At the r2SCAN+rVV10 level, the (010) face of Ta-Ni-Ga compound TaNi4Ga (C2/m) (film 15.5 angstroms in thickness) shows a work function of 4.74 eV. At the HSE06 level, a neutral Sc-on-Y antisite defect (site 2 of 2) in yttrium scandium indium nitride (Y3Sc2InN6) (P2/m) (24-atom supercell, referenced to the pure elements) shows an E_form of -0.52 eV.